DFT results

near-interfacial H_i defect in the a-Al2O3/single-layer MoS2 heterostructure, site 0.4 Å deep in the MoS2 monolayer from interface 2, bound to 1 O (charge +1) or to 1 Al (charge -1) by HISS (remark: one site in one model; shallow levels aren't counted; its depth differs with its charge) => stable charge with the Fermi level at the VBM of monolayer MoS2 1 e, stable charge with the Fermi level at the CBM of monolayer MoS2 -1 e